Computed values

Within HISS, AgAl$_{3}$ (1 0 0) (space group P4/nmm) (8.6 Å film) is found to have a calculated E$_{gap}$ of 0.0 eV.
AgGaP$_{2}$SeS$_{5}$ (space group P1) was studied in HSE06+D3, where its calculated E$_{gap}$ equals 2.1 eV.